According to PBEsol (partly with r2SCAN force constants) + T-matrix and Boltzmann transport, B replacing Ga in ZB GaAs (1 × 10²⁰ neutral defects per cubic centimeter) (remark: the same calculation in r2SCAN missed its lab check) has a mean phonon-defect scattering rate at 0.5 THz (force-constant perturbation only) of 0.013 ns⁻¹, a mean phonon-defect scattering rate at 1 THz (force-constant perturbation only) of 0.26 ns⁻¹, a mean phonon-defect scattering rate at 1.5 THz (force-constant perturbation only) of 3.0 ns⁻¹, a mean phonon-defect scattering rate at 2 THz (force-constant perturbation only) of 20 ns⁻¹, a mean phonon-defect scattering rate at 3 THz (force-constant perturbation only) of 53 ns⁻¹ and a mean phonon-defect scattering rate at 4 THz (force-constant perturbation only) of 2.9 ns⁻¹.
According to r2SCAN-D4//ωB97X-D3(BJ), the dissociative (e,2e) ionization of gas-phase Zr(SiH3)4 to SiH3⁺ and neutral Zr(SiH3)3 (remark: not checked against measurements) has a thermochemical threshold at 0 K of 10.54 eV.
At the HSE06 on r2SCAN geometries level, an In atom (bonded to 5 O at 2.06 to 2.29 Å) in a-InGaZnO4 at a low density of 5.24 g/cm³ (melt-quench model no. 6, without defects) (remark: such values missed their lab check, which had only other elements; a learned potential made the glass; the sign means little, as η is near 1) shows a nuclear quadrupole interaction constant C_Q(¹¹⁵In) of -179 MHz.
At the LAK on r2SCAN geometries level, an In atom (bonded to 6 O; 3.76 Å from the defect) at an O vacancy holding two H (charge +2; as one H on metal and a hydroxyl; the missing O was bonded to 1 In and 2 Ga; nearest metals In at 2.0 Å, Ga at 2.2 Å, Ga at 2.2 Å, Ga at 3.2 Å and In at 3.3 Å) in amorphous oxide of In and Ga in the atomic ratio 1:1 (remark: such values missed their lab check, which had only other elements; a learned potential made the glass; the structure isn't a minimum in HSE06; the sign means little, as η is near 1) shows a nuclear quadrupole interaction constant C_Q(¹¹⁵In) of 215 MHz.
At the CCSD(T)//ωB97X-D3(BJ) level, dissociative electron capture by gaseous HfOF to give HfO + F⁻ (remark: not checked against measurements) shows a thermochemical threshold at 0 K of 2.36 eV.
According to DFT (r2SCAN), an O atom (bonded to 3 In; 3.32 Å from the defect) at an O vacancy holding one H (charge +1; as H on metal; the missing O was bonded to 2 In and 2 Zn; nearest metals Zn at 2.0 Å, In at 2.2 Å, In at 2.2 Å, Zn at 2.5 Å and Zn at 3.5 Å) in amorphous In-Ga-Zn oxide (In:Ga:Zn = 2:1:1) (remark: such values missed their lab check; a learned potential made the glass) has a ¹⁷O quadrupolar coupling constant C_Q of 4.33 MHz and a η (EFG) of 0.45.
At the ωB97M-V//ωB97X-D3(BJ) level, the gas-phase dissociative electron attachment e⁻ + Rh(allyl)2 → Rh(allyl)⁻ + allyl (remark: not checked against measurements) shows a thermochemical threshold at 0 K of 2.40 eV.
According to scalar-relativistic CCSD(T), a neutral Br atom interacting with a neutral Cs atom in vacuum (lowest state identified, spin-unrestricted SCF) (remark: unlike r2SCAN's) has a net number of unpaired electrons at 1.4 Å of 0.00.
According to rev-vdW-DF2, the band of the O-H stretch of OH bonded to Hf (one mode per cell) on amorphous HfO2 with 6.7 OH/nm² (cell area 1.2 nm²) (remark: not checked against measurements; one small patch, and a learned potential made the glass) has an IR band intensity per simulation cell (electric field along the surface normal) of 0.2 km/mol.
According to r2SCAN+rVV10, the reaction Si-O + H2O → Si-OH + H-O of one molecule with one Si-O bond in amorphous Zn2SiO4 (at one 1.62 Å bond picked as typical, with the attacked Si bonded to 4 O, and the leaving O to 1 Si and 2 Zn at angles of 120° and 141° to the bond, with the molecule beside it, before it reacts) (remark: a learned potential made the glass; other bonds change too) has an attacked-Si Bader charge of 3.23 e, a Bader effective charge of the departing O atom of -1.50 e, a QTAIM charge of the molecule's O atom of -1.28 e and a Bader charge of the transferred hydrogen of 0.64 e.
According to DLPNO-CCSD(T)/CBS//B3LYP-D4 plus ωB97M-V/SMD solvation with no outer waters and a literature proton hydration energy, the aqueous equilibrium [ZnF3(H2O)2]⁻ ⇌ [ZnF3(OH)]²⁻ + H2O + H⁺ (remark: the same calculation in ωB97M-V/SMD missed its lab check; the method's mean absolute error on like measurements is 4.4 log units) has an acid dissociation constant (pKa) at 25 °C of 10.9.
At the r2SCAN-D4/SMD//B3LYP-D4 level, the aqueous cleavage of the Si-H bond of SiH(SiH3)2-H (a cluster model of silicon) by NH3 (3 further explicit waters, etchant at 1 mol/L, direct path with no adduct) (remark: this method missed its lab check; rough, as its top isn't a saddle) shows an activation free energy at 25 °C (largest rise from the reactants or any earlier minimum) of 154.6 kJ mol⁻¹ and a log10 k (Eyring, per bond, k in s⁻¹, 25 °C, 1 M etchant) of -14.3.
According to HSE06 on r2SCAN+rVV10 geometries, cation-deficient rocksalt Al0.67Sc0.33N with 18.8% Hf and 6.25% compensating vacancies on the cation sublattice (fully relaxed Al20Sc16Hf9N48 supercell, one special quasi-random structure) (remark: this method missed its lab check) has a calculated energy band gap (counting any defect levels) of 1.44 eV.
At the hybrid DFT (HSE06) level, C on Si's site next to N on O's site in α-quartz SiO2 in P3221 (charge 0, spin 1/2, about C1 symmetry, nucleus: O with 2 Si at 1.61 Å, 2.74 Å from the atom with the most spin) shows a ¹⁷O principal hyperfine coupling constant (smallest in magnitude) of 1.68 MHz, an intermediate-magnitude principal value of the ¹⁷O hyperfine tensor of 1.73 MHz, a ¹⁷O principal hyperfine coupling constant (largest in magnitude) of -13.6 MHz and a core spin-polarisation contribution to A_iso(¹⁷O) of 3.97 MHz.
According to transition-state theory on HSE06-D3(BJ)//r2SCAN+rVV10 (no better than guessing on published processes), the initial uptake of tetraisopropoxohafnium with no inhibitor on amorphous MoO3 surface (4.1 OH nm⁻²) representing the native oxide on Mo relative to the amorphous SiO2 surface (4.1 OH nm⁻²) (precursor partial pressure 10 Pa) (remark: r2SCAN+rVV10 missed its lab check on sticking probabilities; first steps on ideal surfaces, not a film's selectivity; one patch of a glass that a learned potential made; the slab has a lower form; this approach missed its lab check on selectivity; uptake on oxidised Mo may be too high) has a log10 of the uptake rate ratio, surface-oxidized Mo versus SiO2, 150 °C of 0.0, a log10 of the uptake rate ratio, surface-oxidized Mo versus SiO2, 250 °C of 0.0 and a log10 of the uptake rate ratio, surface-oxidized Mo versus SiO2, 350 °C of 0.0.
At the B2GP-PLYP-D3(BJ)//ωB97X-D3(BJ) level, the dissociation of gaseous BCl2(NSi2H6) into BCl2 and NSi2H6 (remark: not checked against measurements) shows a 0 K bond dissociation energy of 5.86 eV.
At the ωB97M-V//ωB97X-D3(BJ) level, gaseous CFCl2I (name: dichlorofluoroiodomethane) shows an I-centred 5p character of the orbital holding the additional electron in the structurally relaxed anion of 55 %, a C-centred 2p character of the orbital holding the additional electron in the structurally relaxed anion of 16 %, a C-centred 2s character of the orbital holding the additional electron in the structurally relaxed anion of 12 %, a Cl-centred 3p character of the orbital holding the additional electron in the structurally relaxed anion of 10 %, a weight of the relaxed anion's excess-electron orbital outside the span of the occupied free-atom shells of 4 % and a √⟨r²⟩ of the excess-electron orbital at the anion's equilibrium structure of 2.1 angstrom.
According to DFT (r2SCAN), titanium at the coincidence-lattice interface between Mo(110) and the N-terminated (000-1) face of wurtzite-structure AlN (on the most open Mo position, 1 solute per 0.84 nm², 6:5 surface-cell ratio, 19.5° in-plane rotation, AlN under 1.4% and -0.6% strain) (remark: not checked against measurements; an idealized interface, with no sites tried inside the AlN) has an E_seg relative to a substitutional site in bulk Mo (negative if bound) of 0.14 eV.
According to transition-state theory on rev-vdW-DF2//r2SCAN+rVV10, the reaction [C2H3O2]* + Ta(NMe2)5 → NMe2* + [C2H3O2]Ta(NMe2)4* (Ta(NMe2)5 = pentakis(dimethylamido)tantalum) at a full inhibitor layer of acetic acid (bound by AcOH → C2H3O2* + ½ H2; 6.7 per nm²), less one molecule per cell, on pristine Cu(111) (A = 1.48 nm², P = 10 Pa) (remark: not checked against measurements; a surface atom is drawn up, over an unknown barrier; from a constrained structure, not a true saddle; the constraint may raise the top; with estimated vibrations) has a log k (base 10, k in s⁻¹) for the surface reaction from the adsorbed state at 250 °C of -2.0.
At the PBEsol + Boltzmann transport with a constant relaxation time level, CaNiN in P42/mmc, tetragonal (geometry optimized at the r²SCAN level) (remark: the same calculation in r2SCAN missed its lab check on Hall coefficients for a constant mean free path; a component's sign depends on the scattering that is assumed; so anisotropic that a polycrystal's value can lie far from the mean; numerically unsure, as it hardly conducts in one direction) shows a normal Hall coefficient at 295 K (low field along a, negative for n-type conduction) of 4.19 ×10⁻¹⁰ m³/C, a 295 K low-field ordinary Hall coefficient (B along c, electrons negative, holes positive) of 0.116 ×10⁻¹⁰ m³/C and a low-field ordinary Hall constant at 295 K, averaged over field directions (positive if hole-like) of 2.83 ×10⁻¹⁰ m³/C.
At the PBE0-D3(BJ)//ωB97X-D3(BJ) level, Cl atom loss from gaseous NbFCl2 to form NbFCl (remark: not checked against measurements) shows a 0 K bond dissociation energy of 4.39 eV.
At the rev-vdW-DF2 level, the AlH(CH3)2Cl* + TiCl3* → Al(CH3)2Cl* + TiHCl3* step on the (110) surface of Al3Ti with Al termination (remark: this method missed its lab check; further bonds break past the saddle) shows an activation energy E_a (reference: reactants adsorbed separately) of 0.68 eV.
According to LAK, La10Si8O3 in P6/mmm, hexagonal (geometry optimized at the r²SCAN level) has a G/A (ballistic) across (0001) of 0.198 ×10¹⁵ S/m², a G/A (ballistic) across (10-10) of 0.186 ×10¹⁵ S/m², a G/A (ballistic) across (11-20) of 0.185 ×10¹⁵ S/m² and a G/A (ballistic) across (10-11) of 0.210 ×10¹⁵ S/m².
At the RPA@PBEsol//r2SCAN+rVV10 level, the reaction O(surface) + 2 HF(g) → 2 F(surface) + H2O(g) on rearranged clean β-Ga2O3(010) following O → 2 F substitution at 7.3 sites/nm² (1.37 nm² surface cell) (remark: not checked against measurements; a rebuilt layer, which a real surface needn't reach) shows an average reaction energy from zero to this coverage of -1.75 eV.
At the r2SCAN+rVV10 level, the reaction H2O(g) → O(surface) + H2(g) on O/Ru(10-10) with 8.7 O atoms nm⁻² adsorbed on the originally clean surface (0.92 nm² surface cell) (remark: this method missed its lab check; r2SCAN+rVV10's magnetism here may be an artefact) shows an average reaction energy from zero to this coverage of -0.33 eV.
At the hybrid DFT (HSE06) level, an O vacancy near the interface of HfO2/SiO2 on Si(001) (interface 4 (bottom Si(001) face against a-SiO2), d = 2.6 Å into the SiO2, site bonded to 2 Si atoms) (remark: one site in one model) shows a total spin magnetization in charge state 0 of 0.00 μB and a d_min(Si–Si) across the vacancy, q = 0 of 5.32 angstrom.
At the DFT (PBEsol) level, the clean GaN(10-10) surface with an adsorbed Pt_2 cluster (lowest-lying isomer found, unreacted with the support) (remark: the same calculation in r2SCAN+rVV10 missed its lab check) shows a cluster binding energy per atom vs. separated adatoms on the surface (positive = bound) of 0.30 eV, a single-atom removal energy, referenced to an isolated adatom on the surface of 0.60 eV and an energy per metal atom referenced to the bulk phase of the metal of 1.88 eV.
At the DFT (r2SCAN) level, an extra N atom in amorphous WSi2 (in one cell, at the most stable site, with nearby atoms Si 1.78, Si 1.80, Si 1.81, W 2.24 Å away, without zero-point energy) (remark: not checked against measurements; a learned potential made the glass) shows a solution energy E_s per dissolved atom at the energetically preferred site, from N2 gas of -0.63 eV.
At the DFT (r2SCAN) level, polar Pca2₁ ZrO2 containing Y on 12.5% of cation sites together with compensating O-site vacancies on 3.12% of O sites ((001) layer strained biaxially by +2%, random alloy modelled by a single Zr28Y4O62 SQS, no domain walls, long axis as 1 and polarization direction as 3, fluorite taken as the nonpolar reference) (remark: not checked against measurements; a more distorted form of the stress-free polar phase is lower) shows an elastic modulus C11 of 235 GPa, an elastic modulus C22 of 323 GPa, an elastic modulus C33 of 334 GPa, an elastic modulus C23 of 106 GPa, an elastic modulus C13 of 74 GPa and an elastic modulus C12 of 71 GPa.
At the RPBE//PBE0-D3(BJ) level, the gas-phase reaction cyclo[C(CH2CH3)CH2CH2CH2CH2CH] → cyclo[C(CH2CH3)CHCH2CH2CHCH] + H2 (remark: the same calculation in ωB97M-V missed its lab check on main-group barriers) shows an activation enthalpy at 298 K (one step) of 223.5 kJ mol⁻¹.
According to r2SCAN+rVV10, a free-standing (101) slab of polar orthorhombic (Pca21) ZrO2 with 7 cation layers (c as the polar axis, unpassivated) (remark: not checked against measurements; it may have no barrier to the lower form; only metastable) has an average nearest-neighbour bond length in cation plane 1 starting from the polarisation's positive face of 2.039 angstrom, an average nearest-neighbour bond length in cation plane 2 starting from the polarisation's positive face of 2.130 angstrom, an average nearest-neighbour bond length in cation plane 3 starting from the polarisation's positive face of 2.128 angstrom, an average nearest-neighbour bond length in cation plane 4 starting from the polarisation's positive face of 2.129 angstrom, an average nearest-neighbour bond length in cation plane 5 starting from the polarisation's positive face of 2.145 angstrom and an average nearest-neighbour bond length in cation plane 6 starting from the polarisation's positive face of 2.121 angstrom.
According to RPBE, a 4-atom Ir cluster on TiN(111), with a full layer of O in the places of the next N (lowest form found, unreacted with the surface) (remark: the same calculation in r2SCAN+rVV10 missed its lab check; rests on an intact structure that is metastable against reacting with the surface; a cluster changed between flat and heaped in this method; an idealized termination; the flat form isn't level) has a cluster binding energy per atom vs. separated adatoms on the surface (positive = bound) of 2.72 eV and a single-atom removal energy, referenced to an isolated adatom on the surface of 4.28 eV.